r2SCAN+rVV10 run on CuCs3O3 (No. 63) finished: net magnetic moment μ = 0.00 μ_B/atom
DFT-PBE run on CrZnK4Se4 (No. 67) finished: net magnetic moment μ = 0.00 μ_B/atom
r2SCAN+D4 run on Nb3LiO6 (No. 71) finished: net magnetic moment μ = 0.00 μ_B/atom
r2SCAN+rVV10 run on RbLiSiP2 (Cmme) finished: net magnetic moment μ = 0.00 μ_B/atom